Relaxed structures from a DFT study of interstitial Al in MgZnO2 (Pmc21)

They can include metastable forms and reference structures, such as a clean host or a free molecule. Learned potentials proposed many of the starting structures, and made any amorphous part.

A periodic cell (AlMg16O32Zn16, charge +3), relaxed in r2SCAN with forces of up to 0.27 eV/Å left:
65
Lattice="-6.5291 5.614 5.1527 -6.5291 5.614 -5.1527 -6.5291 -5.614 5.1527" pbc="T T T"
Mg -6.467 4.876 -2.895
O -8.062 3.739 -2.496
O -5.102 3.773 -1.908
O -9.786 6.502 -1.938
Zn -6.915 3.04 -1.104
Mg -9.783 1.019 0.021
Mg -9.789 6.534 0.028
Mg -13.004 6.552 -0.013
Zn -11.301 9.331 -0.018
Mg -3.277 1.035 0.071
Zn -11.414 3.777 0.061
Mg -6.547 0.849 0.199
Zn -4.836 3.785 0.208
O -13.037 10.38 0.261
O -8.105 2.145 0.415
O -11.407 1.907 0.627
O -4.959 1.891 0.614
O -6.714 4.569 0.591
O -11.417 7.481 0.617
O -13.036 4.74 0.678
O -9.73 4.673 0.767
Al -8.242 3.792 1.042
Zn -14.849 7.345 2.346
Mg -3.277 -0.943 2.549
Mg -9.864 -0.97 2.643
Zn -4.861 1.841 2.612
Zn -11.493 1.954 2.601
Mg -16.325 4.672 2.623
Zn -11.399 7.483 2.57
Mg -6.552 -1.024 2.664
Zn -14.707 1.923 2.654
Mg -13.112 4.729 2.651
O -8.208 3.727 2.841
Mg -9.931 4.76 2.84
Zn -8.192 1.747 3.008
Mg -6.493 4.718 3.042
O -4.863 -1.841 3.234
O -13.076 0.938 3.191
O -9.888 0.921 3.177
O -6.509 0.89 3.161
O -4.866 3.717 3.159
O -14.712 3.801 3.23
O -11.52 3.797 3.246
O -16.355 6.546 3.197
O -8.228 -1.833 3.25
O -9.818 6.626 3.262
O -13.139 6.688 3.294
Mg -6.538 -4.471 5.111
Mg -9.902 0.938 5.138
Zn -8.143 -1.835 5.225
Mg -13.123 0.911 5.171
Zn -14.738 3.722 5.205
Zn -11.521 3.689 5.218
O -8.187 1.838 5.52
Zn -8.196 3.781 5.465
O -9.861 4.721 5.677
O -8.174 -3.708 5.82
O -9.79 -0.878 5.808
O -14.727 1.845 5.765
O -11.489 1.817 5.772
O -16.334 4.757 5.825
O -13.116 4.634 5.861
Zn -14.727 1.929 7.73
Zn -11.451 1.909 7.744
O -13.094 1.017 8.321

A periodic cell (AlMg16O32Zn16, charge +1), relaxed in r2SCAN with forces of up to 0.14 eV/Å left:
65
Lattice="-6.5291 5.614 5.1527 -6.5291 5.614 -5.1527 -6.5291 -5.614 5.1527" pbc="T T T"
Mg -6.399 4.888 -3.005
O -8.051 3.776 -2.87
O -5.054 3.804 -2.016
O -9.77 6.454 -1.923
Zn -7.206 3.349 -1.184
Mg -3.274 1.063 0.021
Mg -12.995 6.501 0.019
Zn -11.28 9.262 0.009
Mg -9.777 0.979 0.079
Mg -6.593 0.992 0.12
Zn -11.306 3.774 0.057
Zn -5.038 3.768 0.142
Mg -9.75 6.468 0.059
O -12.98 10.413 0.169
O -11.403 1.898 0.64
O -4.919 1.865 0.647
O -13.01 4.654 0.639
O -11.391 7.415 0.634
O -9.642 4.621 0.841
O -8.227 1.899 0.917
Al -8.08 3.721 1.052
O -6.583 4.778 1.052
Mg -3.251 -0.931 2.41
Zn -14.774 7.33 2.364
Mg -9.832 -0.992 2.647
Mg -6.502 -1.003 2.647
Zn -4.861 1.827 2.622
Zn -11.457 1.91 2.622
Mg -16.326 4.636 2.596
Mg -13.087 4.662 2.608
Zn -11.468 7.5 2.611
Zn -14.707 1.871 2.675
Zn -8.192 1.66 2.912
Mg -9.87 4.735 2.899
O -8.161 3.718 2.961
Mg -6.434 4.771 3.077
O -8.177 -1.83 3.232
O -4.795 -1.827 3.207
O -13.065 0.897 3.213
O -9.917 0.86 3.24
O -6.463 0.859 3.234
O -4.82 3.684 3.215
O -14.701 3.765 3.205
O -11.494 3.759 3.216
O -16.314 6.518 3.225
O -13.13 6.56 3.22
O -9.813 6.648 3.218
Mg -6.534 -4.433 5.116
Zn -8.178 -1.839 5.211
Mg -13.089 0.905 5.231
Mg -9.903 0.895 5.168
Zn -11.539 3.732 5.188
Zn -14.7 3.761 5.191
Zn -8.164 3.722 5.298
O -8.184 1.748 5.539
O -9.853 4.739 5.522
O -14.708 1.875 5.735
O -8.176 -3.715 5.833
O -9.868 -0.955 5.779
O -11.459 1.867 5.781
O -16.32 4.713 5.832
O -13.099 4.724 5.832
Zn -14.711 1.927 7.704
Zn -11.39 1.908 7.758
O -13.062 1.11 8.358

A periodic cell (AlMg16O32Zn16, charge +2, atomic moments summing to 0.5 μB), relaxed in r2SCAN with forces of up to 0.21 eV/Å left:
65
Lattice="-6.5291 5.614 5.1527 -6.5291 5.614 -5.1527 -6.5291 -5.614 5.1527" pbc="T T T"
Mg -6.464 4.876 -2.908
O -8.066 3.746 -2.514
O -5.087 3.782 -1.935
O -9.781 6.496 -1.933
Zn -6.925 3.075 -1.099
Mg -9.787 1.017 0.034
Mg -9.787 6.525 0.032
Mg -13.013 6.554 -0.021
Zn -11.298 9.325 0.005
Mg -3.272 1.037 0.068
Zn -11.404 3.79 0.06
Mg -6.545 0.861 0.217
Zn -4.841 3.78 0.187
O -13.045 10.39 0.245
O -8.129 2.115 0.515
O -11.412 1.916 0.622
O -4.943 1.887 0.629
O -6.728 4.569 0.558
O -11.417 7.469 0.612
O -13.033 4.742 0.677
O -9.732 4.677 0.788
Al -8.239 3.801 1.055
Zn -14.841 7.337 2.358
Mg -3.277 -0.942 2.535
Mg -9.859 -0.975 2.64
Zn -4.859 1.841 2.62
Zn -11.488 1.953 2.598
Mg -16.33 4.673 2.624
Zn -11.414 7.482 2.572
Mg -6.545 -1.027 2.664
Zn -14.71 1.921 2.652
Mg -13.114 4.738 2.651
Zn -8.194 1.733 2.895
O -8.199 3.745 2.857
Mg -9.93 4.759 2.865
Mg -6.494 4.716 3.123
O -8.22 -1.837 3.247
O -4.857 -1.846 3.228
O -13.076 0.941 3.178
O -9.889 0.915 3.17
O -6.509 0.883 3.157
O -4.862 3.716 3.176
O -14.712 3.799 3.224
O -11.527 3.795 3.244
O -16.359 6.541 3.215
O -9.819 6.631 3.262
O -13.144 6.686 3.322
Mg -6.543 -4.455 5.112
Mg -9.896 0.94 5.126
Zn -8.147 -1.818 5.226
Mg -13.12 0.902 5.158
Zn -14.733 3.724 5.199
Zn -11.522 3.688 5.216
Zn -8.201 3.753 5.431
O -8.189 1.82 5.539
O -9.858 4.723 5.66
O -8.177 -3.695 5.817
O -9.798 -0.875 5.81
O -14.722 1.845 5.754
O -11.49 1.814 5.764
O -16.323 4.758 5.825
O -13.113 4.636 5.862
Zn -14.729 1.923 7.721
Zn -11.443 1.901 7.738
O -13.093 1.021 8.322

A periodic cell (AlMg16O32Zn16, charge +3), relaxed in r2SCAN with forces of up to 0.15 eV/Å left:
65
Lattice="-6.5291 5.614 5.1527 -6.5291 5.614 -5.1527 -6.5291 -5.614 5.1527" pbc="T T T"
Mg -6.551 4.709 -2.574
Mg -9.749 4.58 -2.526
O -8.061 3.583 -1.894
O -5.043 3.577 -1.9
O -9.741 6.45 -1.948
Mg -6.549 2.31 -1.125
Mg -9.73 0.935 0.029
Mg -3.38 0.93 0.026
Mg -9.694 6.503 0.012
Zn -11.441 9.49 0.002
Mg -13.082 0.975 0.051
Zn -11.419 3.672 0.052
Zn -8.261 3.768 0.198
Zn -4.838 3.765 0.202
O -11.373 7.494 0.315
O -7.918 1.76 0.392
O -5.193 1.76 0.378
Mg -13.085 6.549 0.408
O -13.086 4.613 0.52
O -11.387 1.811 0.631
O -6.549 4.634 0.604
O -13.085 10.312 0.635
O -9.842 4.677 0.688
O -6.553 -0.876 0.815
Al -6.551 0.861 1.072
Zn -14.966 7.466 2.295
Zn -11.205 7.455 2.292
Mg -9.887 -1.036 2.627
Zn -14.681 1.881 2.6
Zn -11.481 1.889 2.603
Mg -13.082 4.641 2.553
Mg -6.553 4.67 2.596
O -13.087 6.643 2.551
Mg -16.3 4.64 2.655
Mg -9.861 4.639 2.655
Mg -6.553 -1.144 2.856
O -6.555 0.914 2.878
Zn -8.305 1.876 3.128
Zn -4.809 1.871 3.15
O -4.916 3.764 3.147
O -8.268 -1.924 3.229
O -4.838 -1.922 3.233
O -9.894 0.835 3.2
O -13.079 0.912 3.217
O -14.675 3.75 3.24
O -11.488 3.753 3.243
O -8.188 3.766 3.152
O -16.343 6.512 3.199
O -9.823 6.511 3.197
Zn -8.219 -1.951 5.201
Mg -13.083 0.938 5.179
Mg -9.939 0.888 5.16
Zn -14.693 3.736 5.223
Zn -11.476 3.726 5.227
Zn -8.201 3.872 5.157
O -8.266 1.88 5.472
O -8.252 -3.81 5.782
O -9.789 -0.937 5.839
O -11.482 1.85 5.799
O -14.681 1.857 5.799
O -16.327 4.684 5.812
O -9.843 4.681 5.813
Zn -14.692 1.822 7.781
Zn -11.473 1.825 7.778
O -13.081 0.897 8.392

A periodic cell (AlMg40O80Zn40, charge +3), relaxed in r2SCAN with forces of up to 0.10 eV/Å left:
161
Lattice="13.0582 0 0 6.5291 5.614 -10.3053 6.5291 11.228 5.1527" pbc="T T T"
Mg 6.567 4.655 -7.814
Mg 16.288 4.666 -7.767
Zn 8.19 7.491 -7.775
Zn 17.958 7.493 -7.75
Mg 9.792 10.262 -7.758
Mg 19.591 10.276 -7.753
Mg 9.799 4.664 -7.724
Mg 13.033 4.674 -7.704
Zn 11.414 7.486 -7.719
Zn 14.659 7.484 -7.739
Mg 16.317 10.259 -7.747
Mg 13.051 10.181 -7.648
O 6.547 6.515 -7.233
O 16.316 6.526 -7.209
O 17.957 9.371 -7.194
O 21.225 9.365 -7.183
O 19.582 12.161 -7.187
O 9.784 6.529 -7.126
O 13.043 6.544 -7.11
O 14.711 9.35 -7.113
O 11.386 9.364 -7.084
O 13.091 12.106 -7.115
O 16.334 12.129 -7.124
O 22.81 12.123 -7.074
Mg 6.543 6.561 -5.274
Zn 14.666 3.738 -5.157
Zn 4.915 3.776 -5.226
Zn 8.16 3.753 -5.167
Mg 16.293 6.547 -5.25
Mg 9.798 6.555 -5.165
Zn 8.162 9.338 -5.223
Zn 17.947 9.378 -5.223
Mg 19.574 12.233 -5.237
Zn 11.419 3.738 -5.125
Mg 13.049 6.566 -5.142
Zn 11.389 9.332 -5.098
Zn 14.705 9.332 -5.136
Mg 13.114 12.116 -5.097
Mg 22.779 12.113 -5.078
Mg 16.347 12.158 -5.149
Zn 14.772 14.935 -5.139
Zn 17.963 14.969 -5.126
Zn 21.152 14.959 -5.115
Zn 24.468 14.96 -4.885
O 17.956 7.452 -4.722
O 19.604 10.348 -4.7
O 11.421 13.05 -4.689
O 13.067 15.921 -4.72
O 6.522 4.731 -4.57
O 16.332 4.685 -4.614
O 8.14 7.465 -4.585
O 14.702 7.452 -4.564
O 14.713 13.073 -4.564
O 16.328 15.94 -4.553
O 22.843 15.935 -4.642
O 9.779 4.693 -4.544
O 13.054 4.69 -4.542
O 11.413 7.454 -4.535
O 9.739 10.258 -4.466
O 13.054 10.262 -4.528
O 16.334 10.294 -4.544
O 17.957 13.084 -4.55
O 21.192 13.086 -4.541
O 19.571 15.944 -4.525
Zn 17.812 7.433 -2.814
Mg 19.582 10.438 -2.791
Zn 8.216 7.446 -2.653
Zn 4.918 1.913 -2.604
Zn 8.124 1.945 -2.573
Zn 11.416 1.93 -2.561
Zn 14.709 1.907 -2.587
Mg 6.512 4.731 -2.592
Mg 9.791 4.676 -2.574
Mg 13.062 4.682 -2.568
Mg 16.321 4.654 -2.634
Zn 11.444 7.482 -2.558
Zn 14.673 7.488 -2.587
Mg 13.055 10.242 -2.557
Mg 16.343 10.262 -2.579
Zn 11.418 13.047 -2.572
Zn 14.716 13.08 -2.56
Zn 17.933 13.115 -2.555
Mg 9.741 10.238 -2.502
Zn 21.192 13.121 -2.548
O 18.036 9.351 -2.197
O 11.432 14.972 -2.139
O 4.906 3.797 -2.006
O 8.128 3.827 -1.985
O 11.423 3.796 -1.98
O 14.703 3.778 -2.009
O 16.324 6.528 -2.008
O 9.78 6.558 -1.963
O 11.398 9.369 -1.96
O 14.717 9.369 -1.961
O 9.775 12.134 -1.991
O 13.054 12.134 -2.008
O 14.687 14.97 -2.018
O 17.942 14.978 -1.967
O 21.21 14.994 -2
O 13.067 6.553 -1.95
O 7.994 9.353 -1.87
O 16.328 12.113 -1.937
O 19.574 12.161 -1.944
O 6.489 6.659 -1.847
Zn 6.263 8.562 -1.033
Mg 16.364 6.613 -0.054
Mg 3.272 0.972 -0.012
Mg 6.514 0.966 0.001
Mg 9.791 1.027 0.035
Mg 13.071 1.039 0.007
Zn 4.871 3.707 -0.024
Zn 8.169 3.733 -0.002
Zn 11.436 3.792 0.007
Zn 14.722 3.795 -0.023
Mg 9.8 6.579 0.002
Mg 13.082 6.592 0.021
Zn 11.483 9.365 0.015
Zn 14.693 9.358 0.006
Mg 9.809 12.239 -0.007
Mg 13.068 12.205 -0.02
Mg 16.325 12.183 0.029
Mg 19.56 12.157 0.019
Mg 6.55 6.391 0.188
Zn 8.309 9.387 0.204
O 18.051 7.69 0.458
O 11.445 13.134 0.545
O 1.66 1.905 0.553
O 4.887 1.861 0.6
O 8.139 1.869 0.587
O 11.433 1.899 0.573
O 9.774 4.719 0.593
O 13.083 4.719 0.587
O 3.311 4.768 0.585
O 8.118 7.488 0.598
O 11.423 7.495 0.583
O 14.752 7.497 0.591
O 13.1 10.335 0.609
O 9.852 10.371 0.634
O 14.696 13.095 0.587
O 17.953 13.069 0.611
O 21.199 13.059 0.574
O 6.508 4.585 0.692
O 19.445 10.185 0.657
O 16.401 10.278 0.725
Al 17.88 9.375 0.983
Zn 8.201 7.461 2.626
Zn 11.414 7.495 2.57
Zn 14.676 7.494 2.569
Mg 9.852 10.32 2.621
Mg 13.035 10.297 2.586
O 17.921 9.353 2.797
Mg 6.609 10.331 2.826
Mg 16.18 10.387 2.781
Zn 4.889 7.375 3.017
O 8.221 9.355 3.142
O 11.435 9.365 3.184
O 14.636 9.355 3.2
O 9.814 12.188 3.166
O 13.053 12.169 3.175
O 16.299 12.242 3.216
O 19.588 12.203 3.181

A periodic cell (AlMg40O80Zn40, charge +3), relaxed in r2SCAN:
161
Lattice="13.0582 0 0 6.5291 5.614 -10.3053 6.5291 11.228 5.1527" pbc="T T T"
Al 13.055 6.458 -9.205
Mg 6.529 4.633 -7.767
Mg 9.773 4.603 -7.742
Mg 16.34 4.604 -7.743
Zn 8.127 7.475 -7.737
Zn 17.99 7.473 -7.739
Mg 9.712 10.345 -7.658
Mg 13.056 10.312 -7.683
Mg 16.401 10.338 -7.659
Mg 19.585 10.28 -7.733
Mg 13.054 4.405 -7.479
Zn 11.24 7.561 -7.453
O 13.053 6.505 -7.37
Zn 14.864 7.554 -7.442
O 11.395 9.419 -7.174
O 14.715 9.415 -7.175
O 6.529 6.499 -7.138
O 9.751 6.468 -7.095
O 16.363 6.469 -7.095
O 17.975 9.336 -7.132
O 21.198 9.339 -7.132
O 19.588 12.143 -7.121
O 13.058 12.165 -7.134
O 16.359 12.195 -7.109
O 22.817 12.201 -7.107
Zn 4.917 3.733 -5.22
Zn 8.138 3.728 -5.217
Mg 13.055 6.534 -5.151
Mg 6.53 6.561 -5.168
Mg 13.057 12.212 -5.153
Mg 19.587 12.184 -5.152
Zn 14.696 14.983 -5.164
Zn 17.949 14.976 -5.163
Zn 21.212 14.979 -5.163
Zn 24.472 14.985 -5.161
Zn 11.346 3.681 -5.072
Zn 14.767 3.687 -5.071
Mg 9.737 6.502 -5.095
Mg 16.38 6.504 -5.095
Zn 8.133 9.348 -5.14
Zn 17.992 9.345 -5.14
Zn 11.396 9.398 -5.117
Zn 14.715 9.399 -5.119
Mg 16.346 12.212 -5.137
Mg 22.828 12.219 -5.135
O 11.412 7.455 -4.688
O 14.701 7.452 -4.687
O 6.53 4.679 -4.555
O 13.055 4.655 -4.646
O 8.145 7.465 -4.551
O 9.769 10.32 -4.581
O 13.057 10.307 -4.6
O 16.349 10.313 -4.584
O 11.416 13.105 -4.584
O 14.701 13.101 -4.586
O 17.98 13.123 -4.553
O 21.192 13.127 -4.551
O 13.056 15.923 -4.569
O 9.733 4.644 -4.472
O 16.383 4.645 -4.471
O 17.974 7.463 -4.548
O 19.589 10.32 -4.528
O 16.354 15.94 -4.542
O 22.812 15.94 -4.543
O 19.582 15.968 -4.338
Zn 4.777 1.766 -2.784
Zn 8.28 1.762 -2.78
Zn 11.443 1.82 -2.565
Zn 14.676 1.824 -2.564
Mg 13.056 4.612 -2.631
Mg 6.528 4.708 -2.621
Zn 11.404 7.433 -2.628
Zn 14.71 7.431 -2.625
Zn 8.151 7.484 -2.562
Zn 17.966 7.482 -2.558
Mg 9.784 10.235 -2.603
Mg 13.057 10.23 -2.615
Mg 16.331 10.23 -2.607
Mg 19.587 10.263 -2.555
Zn 17.942 13.044 -2.576
Zn 21.225 13.049 -2.574
Zn 11.427 13.063 -2.6
Zn 14.687 13.061 -2.603
Mg 9.729 4.585 -2.507
Mg 16.384 4.586 -2.506
O 13.056 6.494 -2.06
O 11.421 9.309 -2.054
O 14.693 9.309 -2.054
O 11.41 3.72 -2.002
O 14.703 3.724 -2
O 9.778 6.48 -1.984
O 16.338 6.481 -1.982
O 8.16 9.348 -1.978
O 17.956 9.348 -1.978
O 9.796 12.101 -2.024
O 13.056 12.1 -2.031
O 16.315 12.096 -2.025
O 19.585 12.141 -1.956
O 14.671 14.949 -2.021
O 11.443 14.953 -2.024
O 6.53 6.51 -1.944
O 17.875 14.914 -1.911
O 21.294 14.919 -1.909
O 5.02 3.616 -1.828
O 8.033 3.616 -1.827
Mg 6.526 2.494 -0.953
Mg 13.057 6.561 -0.059
Mg 9.766 12.126 -0.07
Mg 16.349 12.123 -0.07
Mg 13.058 12.152 -0.076
Mg 3.329 0.941 -0.013
Mg 9.726 0.941 -0.012
Mg 13.059 0.947 0.012
Zn 11.476 3.71 -0.019
Zn 14.635 3.715 -0.015
Mg 6.53 6.563 0.022
Mg 9.827 6.606 -0.007
Mg 16.29 6.609 -0.006
Zn 8.16 9.335 0.014
Zn 11.439 9.349 -0.049
Zn 14.678 9.349 -0.05
Zn 17.954 9.336 0.015
Mg 19.588 12.15 0.015
Zn 4.751 3.88 0.216
Zn 8.302 3.873 0.218
O 11.405 13.067 0.46
O 14.712 13.063 0.463
O 1.686 1.843 0.583
O 5.127 1.811 0.564
O 7.926 1.81 0.562
O 11.372 1.839 0.582
O 6.527 4.608 0.61
O 13.054 4.696 0.594
O 8.172 7.436 0.596
O 17.946 7.436 0.596
O 11.456 7.481 0.569
O 14.66 7.482 0.57
O 9.809 10.281 0.589
O 13.058 10.303 0.561
O 16.306 10.279 0.593
O 19.587 10.279 0.612
O 17.944 13.031 0.608
O 21.231 13.036 0.609
O 3.159 4.736 0.66
O 9.895 4.731 0.658
Mg 13.056 10.322 2.538
Zn 4.881 7.495 2.591
Zn 8.18 7.491 2.591
Zn 11.463 7.516 2.558
Zn 14.653 7.52 2.559
Mg 9.803 10.244 2.559
Mg 16.313 10.244 2.563
Mg 6.53 10.253 2.586
O 13.056 12.236 2.991
O 8.175 9.37 3.163
O 11.46 9.401 3.181
O 14.653 9.404 3.182
O 17.943 9.373 3.163
O 9.799 12.125 3.185
O 16.317 12.125 3.187
O 19.589 12.126 3.202

A periodic cell (AlMg40O80Zn40, charge +1), relaxed in r2SCAN with forces of up to 0.13 eV/Å left:
161
Lattice="13.0582 0 0 6.5291 5.614 -10.3053 6.5291 11.228 5.1527" pbc="T T T"
Mg 6.55 4.601 -7.844
Mg 16.322 4.629 -7.812
Zn 8.212 7.454 -7.77
Zn 14.658 7.465 -7.771
Mg 9.798 10.252 -7.767
Mg 9.816 4.652 -7.716
Mg 13.044 4.665 -7.728
Zn 11.428 7.49 -7.743
Zn 17.948 7.492 -7.704
Mg 13.065 10.243 -7.738
Mg 16.326 10.264 -7.721
Mg 19.593 10.277 -7.68
O 6.558 6.47 -7.275
O 19.579 12.211 -7.264
O 16.294 6.488 -7.243
O 14.686 9.334 -7.185
O 21.249 9.325 -7.22
O 16.338 12.153 -7.16
O 9.819 6.516 -7.117
O 13.044 6.528 -7.123
O 11.423 9.371 -7.133
O 17.953 9.359 -7.145
O 13.122 12.088 -7.038
O 22.762 12.078 -7.025
Mg 6.567 6.498 -5.305
Mg 16.272 6.507 -5.287
Zn 8.225 9.303 -5.256
Mg 19.59 12.306 -5.328
Zn 4.905 3.737 -5.221
Zn 8.177 3.703 -5.179
Zn 14.673 3.735 -5.162
Mg 9.805 6.547 -5.153
Mg 13.05 6.561 -5.153
Zn 14.674 9.324 -5.205
Mg 16.342 12.201 -5.203
Zn 17.951 14.988 -5.171
Zn 11.426 3.724 -5.134
Zn 11.424 9.342 -5.139
Zn 17.962 9.356 -5.134
Mg 13.115 12.121 -5.072
Mg 22.791 12.115 -5.064
Zn 14.785 14.933 -5.112
Zn 24.472 14.917 -5.131
Zn 21.171 14.967 -5.131
O 19.694 10.417 -4.909
O 17.953 7.355 -4.823
O 16.257 10.339 -4.681
O 13.053 15.907 -4.726
O 22.869 15.914 -4.667
O 6.542 4.664 -4.592
O 9.785 4.675 -4.557
O 16.329 4.668 -4.593
O 8.141 7.443 -4.615
O 14.704 7.445 -4.584
O 11.422 7.457 -4.555
O 11.424 13.046 -4.632
O 17.969 13.101 -4.574
O 19.573 15.945 -4.55
O 13.057 4.69 -4.55
O 9.786 10.25 -4.492
O 13.062 10.252 -4.515
O 14.725 13.075 -4.525
O 21.194 13.102 -4.534
O 16.349 15.952 -4.532
Mg 19.73 10.497 -2.996
Zn 17.882 7.311 -2.898
O 18.088 9.369 -2.871
Mg 16.353 10.265 -2.721
Zn 4.901 1.872 -2.62
Zn 8.155 1.899 -2.589
Zn 14.696 1.9 -2.581
Mg 16.321 4.646 -2.613
Mg 6.525 4.666 -2.61
Mg 9.784 4.67 -2.581
Mg 13.06 4.674 -2.573
Zn 8.14 7.474 -2.637
Zn 11.427 7.471 -2.57
Zn 14.696 7.479 -2.595
Mg 13.092 10.222 -2.552
Zn 11.433 13.044 -2.587
Zn 17.966 13.088 -2.572
Zn 11.441 1.916 -2.547
Mg 9.78 10.224 -2.526
Zn 14.752 13.046 -2.536
Zn 21.206 13.118 -2.542
O 11.435 14.952 -2.089
O 4.9 3.752 -2.026
O 8.146 3.774 -2.003
O 11.419 3.799 -1.98
O 14.698 3.778 -1.997
O 13.073 6.547 -1.967
O 16.352 6.531 -1.998
O 6.466 6.565 -1.984
O 9.756 6.555 -1.994
O 8.03 9.396 -2.029
O 11.433 9.356 -1.982
O 14.776 9.366 -1.982
O 9.784 12.126 -2.004
O 13.075 12.117 -2.004
O 14.7 14.953 -2.029
O 17.963 14.957 -1.977
O 21.223 14.996 -2.012
O 13.069 1.043 -1.86
O 16.373 12.072 -1.943
O 19.594 12.127 -1.947
Zn 18.94 8.879 -1.239
Mg 3.287 0.965 -0.037
Mg 6.518 0.966 -0.038
Mg 9.793 1.012 0.03
Zn 4.896 3.746 -0.034
Zn 8.152 3.765 -0.006
Zn 11.429 3.787 0.019
Zn 14.698 3.768 -0.001
Mg 9.773 6.576 -0.014
Mg 13.072 6.574 0.017
Mg 16.356 6.591 -0.019
Zn 11.434 9.367 -0.007
Zn 14.774 9.36 -0.002
Mg 16.382 12.103 0.034
Mg 19.579 12.14 0.049
Mg 9.786 12.183 -0.021
Mg 13.081 12.17 -0.025
Mg 13.062 1.044 0.094
Mg 6.489 6.591 0.052
Zn 8.061 9.371 0.087
O 11.415 7.485 0.532
O 11.438 13.075 0.534
O 1.685 1.879 0.564
O 4.903 1.875 0.572
O 8.132 1.875 0.553
O 11.41 1.905 0.61
O 3.288 4.726 0.575
O 6.509 4.717 0.597
O 9.777 4.713 0.601
O 13.072 4.704 0.621
O 8.15 7.471 0.615
O 14.728 7.487 0.556
O 9.748 10.295 0.554
O 13.11 10.293 0.571
O 14.735 13.036 0.565
O 17.965 13.076 0.616
O 21.215 13.077 0.575
O 16.495 10.21 0.753
O 17.898 7.47 0.887
Al 18.056 9.295 0.958
O 19.54 10.38 0.984
Zn 11.392 7.509 2.506
Zn 14.718 7.492 2.527
Mg 9.801 10.277 2.538
Mg 13.052 10.271 2.546
Zn 8.17 7.474 2.593
Mg 16.242 10.338 2.754
Zn 4.879 7.259 2.87
O 17.962 9.333 2.913
Mg 6.627 10.376 2.957
O 11.424 9.381 3.141
O 9.8 12.144 3.139
O 13.06 12.143 3.14
O 8.234 9.338 3.217
O 14.653 9.351 3.185
O 16.323 12.206 3.21
